Calculated properties

Crystal	Functional	Remark	Overall spin moment when the charge is 0 [μ_B]	Overall spin moment when the charge is -1 [μ_B]
Pt substituting for Se in free-standing monolayer 1T-PtSe2	HSE06 hybrid DFT	such sites, shapes and spins missed their lab check	0.0	1